First-principles data

Q: What does r2SCAN+rVV10 give for Cl6CsGeY in #149?
A: The theoretical density is 2.70 g cm⁻³.

Q: What does r2SCAN+rVV10 shifted to the HSE06 gap give for Ca2PaSb4Y in #10?
A: The refractive index at 589 nm nearly normal to the bc plane is 3.26, the refractive index for 589 nm light polarised parallel to the b-axis is 3.53 and the n(589 nm) at 7° from c is 3.37.